Simulation summary

- titanium silicide (Ti<sub>5</sub>Si<sub>3</sub>) (P6<sub>3</sub>/mcm), Sb substituting for Ti (SbTi) (15-fold site), 1 in 20: rVV10 density of states within about 0.4 eV of the Fermi level 0.800 states/eV per atom
- ZnO2 (Pa-3): PBEsol volume 10 Å³/atom